First-principles data

amorphous Nb63Ti37 oxide / r2SCAN+rVV10 (remark: a learned potential made the glass) / harmonic heat capacity (500 K): 0.641 J/(g K) / harmonic heat capacity (600 K): 0.665 J/(g K)